## gallium dangling bond back-bonded to three arsenic atoms near the interface of Al2O3 with the (110) surface of In0.5Ga0.5As, 0.8 Å into the In0.5Ga0.5As from interface 2, the lower (110) face of In0.5Ga0.5As against Al2O3, total charge 0, reaction: Ga• + H2 → Ga-H + H
DFT (r2SCAN) results
remark: one path at one site in one model; the released atom ends up bonded, not free; may include a change elsewhere in the stack; the products have a lower arrangement; only H's modes are counted; not checked against measurements
ΔE_ZPE‡ (forward, H): -0.075 eV
ZPE correction to the forward barrier (D): -0.053 eV
ΔZPE‡_rev (H): -0.109 eV
zero-point correction to the reverse barrier with deuterium: -0.077 eV
ΔE_ZPE (reaction, H): 0.034 eV
zero-point energy contribution to ΔE of reaction, with deuterium: 0.024 eV

## beta-Ga2O3 (C2/m), Sr on Ga's site, octahedral Ga site, charge -1, no free-carrier scattering, 1e20 defects/cm³
r2SCAN + T-matrix and Boltzmann transport results
remark: this method missed its lab check on dopants that give free carriers; the defect's scattering is probably a little low
average phonon-defect scattering rate at 1.5 THz: 7.2 ns⁻¹
average phonon-defect scattering rate at 2 THz: 110 ns⁻¹
average phonon-defect scattering rate at 3 THz: 78 ns⁻¹
average phonon-defect scattering rate at 4 THz: 92 ns⁻¹
average phonon-defect scattering rate at 6 THz: 74 ns⁻¹

## Zn2SnO4 (P4122) with Al on 12.5% of the Zn sites (3.1×10²¹ cm⁻³), periodic array of neutral dopants, site beside 6 O, at the undoped r2SCAN lattice, no spin-orbit coupling
HSE06 on r2SCAN geometries results
remark: not checked against measurements
EF − EC: 1.973 eV

## ordered Hf0.5Zr0.5O2 (Pc), La–Si defect pair (La_{Hf}–Si_{Hf}), polar orthorhombic phase, Hf and Zr in alternate (001) planes, charge 0, spin 1/2, about C1 symmetry, nucleus: O with 1 Si at 1.69 Å, 1 Zr at 2.26 Å and 1 La at 2.61 Å, 2.09 Å from the atom with the most spin
DD-PBE0 on HSE06 geometries results
remark: a lower, rearranged state exists
isotropic ¹⁷O hyperfine constant A_iso: -80.3 MHz
¹⁷O anisotropic hfi parameter (A∥ − a)/2: -51.6 MHz
CQ(¹⁷O): 6.21 MHz
net spin within the atom's Voronoi cell: 0.309 electrons

## the aqueous cleavage of the Si-Si bond of Si(SiH3)F2-SiH3 (a cluster model of silicon) by HF2⁻, 2 further explicit waters, etchant at 1 mol/L, associative path
ωB97M-V/C-PCM//B3LYP-D4 results
remark: this method missed its lab check; the change with temperature is unreliable
log10(k_Eyring/s⁻¹) per bond at 80 °C with 1 mol/L etchant: 3.4

## gas-phase reaction of VCl4 with HN(CH3)2 to form V(N(CH3)2)Cl3 by proton transfer and HCl elimination
CCSD(T)//ωB97X-D3(BJ) results
remark: the same calculation in ωB97M-V missed its lab check on transition metals' reaction enthalpies
enthalpy of reaction at 298 K: -31.2 kJ/mol

## HfC (Fm-3m), B trapped at a vacancy of C, B next to 6 Hf, including the vacancy's formation, B taken from α-rhombohedral B, removed C referred to the pure element
PBEsol on rescaled r2SCAN geometries results
remark: not checked against measurements
dissolution energy neglecting zero-point vibrations: 1.23 eV

## aqueous oxidation of the Si-Si bond of SiF3-SiH2CH3 (a cluster model of carbon-doped silicon) by peracetic acid, 3 further explicit waters, etchant at 1 mol/L, multistep oxidation
ωB97M-V/SMD//B3LYP-D4 results
remark: this method missed its lab check
in vacuo electronic energy contribution to the free energy of activation at 25 °C: 13.8 kJ/mol
continuum solvation contribution to the Gibbs energy of activation at 25 °C: -16.5 kJ/mol
zero-point component ΔE_ZPE of the Gibbs activation energy at 25 °C: 3.2 kJ/mol
thermal enthalpy contribution to the Gibbs free energy of activation at 25 °C: -1.0 kJ/mol
entropy correction (-TΔS) to the Gibbs activation energy at 25 °C: 56.5 kJ/mol

## clean (0001) surface of β-Si3N4, surface N atom (bonded to 2 Si, and to Al of the adsorbate; 0.4 Å below the adsorbate-free surface's top heavy atom; one of 3 alike) beside reacted AlEt3 (split into Al (on N) and 3 × C2H5 (on Si)), coverage 0.67 per nm²
r2SCAN on r2SCAN+rVV10 geometries results
remark: the surface is metastable, as it has a lower form; other products may be lower
ground-state q_Bader(N): -2.29 e
Bader atomic charge q(N) in the core-hole final state, hole charge counted: -1.72 e
difference between the highest and lowest initial-state N 1s shifts of like atoms: 0.07 eV

## solid Cu4(C6H6F9O3P)4(O2CCF3)4 (C6H6F9O3P has SMILES FC(F)(F)COP(OCC(F)(F)F)OCC(F)(F)F), molecular crystal, space group C2/c, 2 formula units per primitive cell, an ordered model of a disordered crystal
rev-vdW-DF2 results
calculated density: 2.050 g/cm^3
lattice parameter along the unique axis: 10.304 Å

## reaction Ru(CH2CHCHCH2)(PhEt)* → Ru(CH2CHCHCH2)* + PhEt* on Ru(10-15) precovered with 5.9 NH per nm², 1.69 nm² cell, PhEt: ethylbenzene
r2SCAN+rVV10//rev-vdW-DF2 results
remark: the same calculation in rev-vdW-DF2 missed its lab check on clean surfaces' barriers; the layer rearranges into a higher form than its reference, and a lower one may exist; the barrier may be far too high, as the path may not begin at the reactant's lowest pose; the search may have missed a lower arrangement of the layer
barrier height from the adsorbed reactant to the transition state: 1.06 eV

## SiC (polytype 4H, P63mc) with 7.6×10²⁰ cm⁻³ of O impurities at 1.56% occupancy of the C sublattice, periodic array of neutral dopants, site beside 4 Si (quasi-cubic), at the undoped r2SCAN lattice, site symmetry m, no spin-orbit coupling
TASK on r2SCAN geometries results
remark: not checked against measurements; another form is close in energy, and other methods may prefer it
dopant-induced shift of the lowest CBM sublevel: 0.003 eV
unfolded spectral weight of the lowest component of the split conduction band minimum: 63 %
shift with doping of the next-to-lowest level of the split conduction band minimum (CBM): 0.134 eV
unfolded spectral weight of the second-lowest component of the split conduction band minimum: 17 %
energy change from undoped to doped crystal for the third-lowest sublevel of the conduction band minimum: 0.498 eV
w3 of the split conduction band minimum: 10 %

## Al vacancy near the interface of pseudomorphic Al0.5Ga0.5N on GaN(0001), 3.5 Å into the Al0.5Ga0.5N from interface 2, the N face, (000-1), of GaN against Al0.5Ga0.5N, at a site bonded to 4 N
hybrid DFT (HSE06) results
remark: one site in one model; a broken-symmetry spin state; this method missed its lab check
effective U for charge state 0: 0.69 eV

## (0001) surface of fluorinated α-Al2O3, 10.2 F atoms/nm², reaction Al* + 3 F* + CH3CN(g) → Al vacancy + AlF3(CH3CN)(g) at a top Al atom (originally bonded to 3 F and 3 O), in a rebuilt form of the surface, 1.37 nm² cell
RPBE//r2SCAN+rVV10 results
remark: not checked against measurements; the surface has many rebuilt forms, and lower ones may exist
overall reaction energy per removed atom: 1.64 eV

## α-cristobalite SiO2(101) surface with 4.9 single silanol groups per nm², surface O atom (bonded to Si, and to Mn of the adsorbate; 0.4 Å below the adsorbate-free surface's top heavy atom) beside the adsorbed product of the step O-Mn(EtCp)* + H2O → O-Mn(OH)* + EtCpH (earlier: Mn(EtCp)2 binds at O-H and loses EtCp as EtCpH), coverage 0.61 per nm²
r2SCAN+rVV10 results
remark: the product may have lower forms
O-Si bond distance: 1.59 Å
O(surface)-Mn(adsorbate) bond distance: 1.87 Å

## elementary step Ir(CH2CHCH2)(CO)3* → Ir(CH2CHCH2)(CO)2* + CO* on Ir(111) at an O precoverage of 7.4 nm⁻², 1.61 nm² cell
harmonic transition-state theory on optB88-vdW//rev-vdW-DF2 results
remark: the same calculation in rev-vdW-DF2 missed its lab check on clean surfaces' barriers; may be too fast, as any rise to the separated fragments isn't counted
log₁₀ of the reaction probability per gas-surface collision at 300 °C, without blocking by the layer: 0.0

## reaction Ni(CH2CHCH2)(Cp)* → Ni(CH2CHCH)(Cp)* + H* on Ni-terminated δ-Ni2Si(100) (axes b < a < c) precovered with 5.7 CH3 per nm², 1.05 nm² cell
harmonic transition-state theory on rev-vdW-DF2 results
remark: this method missed its lab check on clean surfaces' barriers; the layer rearranges into a higher form than its reference, and a lower one may exist; may be too fast, as any rise to the separated fragments isn't counted
base-10 logarithm of the forward reaction rate constant in s⁻¹ at 200 °C: 3.0
base-10 logarithm of the forward reaction rate constant in s⁻¹ at 300 °C: 4.6
base-10 logarithm of the forward reaction rate constant in s⁻¹ at 400 °C: 5.7
log₁₀ of the reaction probability per gas-surface collision at 300 °C, without blocking by the layer: -7.7

## amorphous In-Zn oxide (In:Zn = 1:5), O atom (neighbours Zn at 1.96 Å (which has 4 O), Zn at 2.01 Å (4 O), Zn at 2.04 Å (4 O), In at 2.17 Å (3 O); 2.91 Å from the defect) at an O vacancy (charge 0; the missing O was bonded to 2 In and 2 Zn; nearest metals In at 1.7 Å, Zn at 1.9 Å, Zn at 2.1 Å, In at 2.9 Å and Zn at 3.2 Å)
LAK ΔSCF on r2SCAN geometries results
remark: not checked against measurements; a learned potential made the glass; it may ionize in a larger cell
EB(O 1s) − ⟨EB(O 1s, defect-free film)⟩: -0.40 eV

## initially bare 4H-SiC(11-20), after adsorbing 7.5 F per nm², removal of one surface atom as SiF(g), 1.07 nm² cell
rev-vdW-DF2//r2SCAN+rVV10 results
remark: not checked against measurements; an upper bound
ΔE_rem (minimum over sites found, any ligands supplied by the surface): 3.97 eV

## a-SiC:H with 42 at.% H (modeled as Si40C44H60), reaction Si-C + H2S → Si-SH + H-C of one molecule with one Si-C bond, at one 1.86 Å bond picked as typical, with the attacked Si bonded to 1 H and 3 C, and the leaving C to 4 Si at angles of 95°, 104° and 109° to the bond
r2SCAN+rVV10 results
remark: this method missed its lab check on reaction energies; the glass is a bond-switching model
ΔG of reaction at 25 °C, 1 bar per gas: 2.07 eV
ΔG of reaction at 400 °C, 1 bar per gas: 2.72 eV
ΔG of reaction at 900 °C, 1 bar per gas: 3.53 eV

## o-HfO2 (Pca2_1), Sr–Sr defect pair (Sr_{Hf}–Sr_{Hf}), charge 0, spin 1, about C1 symmetry, nucleus: O with 1 O at 2.07 Å and 4 Hf at 2.16 to 2.27 Å, 2.07 Å from the atom with the most spin
hybrid DFT (HSE06) results
remark: the electron may be partly the host's own
atomic p spin population ρp (PAW sphere): 0.291 electrons

## amorphous In-Ga-Zn-O (In:Ga:Zn = 2:1:2), Zn atom (bonded to 3 O; to 4 O without the defect; 2.29 Å from the defect) at an O vacancy (charge 0; the missing O was bonded to 1 Ga and 3 Zn; nearest metals Zn at 1.2 Å, Ga at 1.9 Å, Zn at 2.3 Å, Zn at 2.6 Å and Zn at 3.6 Å)
LAK on r2SCAN geometries results
remark: such values missed their lab check; a learned potential made the glass
QCC C_Q for Zn-67: 40.1 MHz

## clean Mo(110) surface, band of the bend of SiH bonded to three Mo (the higher in wavenumber of 2 such; one mode per cell) at the reacting site before the step Cl* + SiH3* → SiH3Cl (earlier: SiH3Cl dissociates at its bond to Cl), 1.1 nm² cell
r2SCAN+rVV10 results
remark: not checked against measurements
IR intensity per cell with the field normal to the surface: 0.0 km/mol

## Si(111) surface whose outermost atoms are each bonded to one terminal H, ordered monolayer of the alkene C8H7F9 (Si-H* + R-CH=CH2 → Si-CH2CH2R*, R = 1H,1H,2H,2H-perfluorohexyl), 3.13 molecules per nm², 2 per cell
rev-vdW-DF2 results
remark: this kind of calculation missed its lab check; such changes were mostly too negative
work function shift relative to the uncoated surface, from the vacuum potential step in the absence of band bending: 0.33 eV

## bare Au(111), ordered monolayer of the carboxylic acid C7H6O2 (R-COOH → RCOO* + ½ H2, R = phenyl), 3.92 molecules per nm², 2 per cell
BEEF-vdW on rev-vdW-DF2 geometries results
remark: not checked against measurements; without the herringbone reconstruction
ΔE_rxn per molecule (vs uncoated surface + gas, negative if favourable): 0.35 eV
bare-surface work function Φ0: 5.39 eV

## tetragonal (P42/nmc) Hf0.5Zr0.5O2 with C on 3.12% of the anion sites and compensating vacancies on 3.12% of the O sites, stress-free, one quasi-random Hf16Zr16C2O60 cell
r2SCAN+rVV10 results
mean Hf charge state from Bader partitioning, positive for electron loss: 2.71 e
mean Zr charge state from Bader partitioning, positive for electron loss: 2.65 e
mean O charge state from Bader partitioning, positive for electron loss: -1.36 e
mean C charge state from Bader partitioning, positive for electron loss: -1.98 e

## (111) face of TiN with a full O adlayer, one-third H-capped, occupying the positions of the missing next N layer, C atom (in C11H24HfN3, which has no bond to the surface; bonded to 3 H and N; one of 6 alike) of reacted HfCp(NMe2)3 (turned into C11H24HfN3 (with H from the slab, with no bond to the surface)), coverage 0.62 per nm²
r2SCAN+rVV10 results
remark: an idealized termination; other products may be lower
C-H bond distance: 1.09 Å
C-N bond distance: 1.49 Å
vertical position with respect to the top non-H surface atom prior to adsorption: 2.8 Å

## TiAl3 (I4/mmm), diffusion of interstitial S, at the highest saddle for diffusion within the (001) plane, S next to 5 Al and 2 Ti, host Al displaced off the lattice sites
DFT (r2SCAN) results
S Bader charge: -2.04 e
S Bader volume: 21.1 Å³

## antipolar orthorhombic (Pbca) Hf0.5Zr0.5O2 doped with 12.5 cat.% Sc, charge-compensated by oxygen vacancies on 3.12% of the O sites, clamped to the polar phase's (111) plane at +2% biaxial strain, in its own lowest orientation, one quasi-random Hf14Zr14Sc4O62 cell
DFT-PBEsol results
remark: not checked against measurements; the polar phase is strongly distorted
relative energy with respect to the ferroelectric Pca2_1 film: -5.1 meV per formula unit

## gaseous SiF3(NEt2), name: (diethylamino)trifluorosilane
G0W0@ωB97X-D3(BJ)//ωB97X-D3(BJ) results
binding energy of occupied level 13 counted down from the HOMO, degenerate levels counted once: 16.5 eV
binding energy of occupied level 14 counted down from the HOMO, degenerate levels counted once: 16.8 eV
binding energy of occupied level 15 counted down from the HOMO, degenerate levels counted once: 17.8 eV
binding energy of occupied level 16 counted down from the HOMO, degenerate levels counted once: 18.0 eV
binding energy of occupied level 17 counted down from the HOMO, degenerate levels counted once: 19.4 eV

## GaN (P63mc) at a doping level of 2.7×10²¹ cm⁻³ (6.25% substitution of N by Sn), periodic array of neutral dopants, at the undoped r2SCAN lattice, no spin-orbit coupling
DFT (r2SCAN) results
remark: not checked against measurements
theoretical change in Eg with doping (host-like valence edge to host-like conduction edge): 0.073 eV

## solution-phase oxidation of the Ge-Ge linkage of GeH(OH)2-GeH3 (a molecular cluster representing germanium) by H2O2 together with HF in water, 3 further explicit waters, etchant at 1 mol/L, its parts already together, multistep oxidation
ωB97M-V/C-PCM//B3LYP-D4 results
remark: this method missed its lab check; the change with temperature is unreliable; ωB97M-V's barriers for Ge and SiGe are far above those from measured etch rates
decadic logarithm of the Eyring–Polanyi rate per bond in s⁻¹ at 80 °C with the pre-formed etchant complex at 1 mol dm⁻³: -6.1